{"compound": "rhombohedral Al4C3", "space_group": "#166", "method": "PET-OMAD-S (machine-learned potential)", "formation energy [eV per atom]": -0.10, "measured": "formation enthalpy = -209 kJ/mol, or -0.309 eV/atom (298 K)"}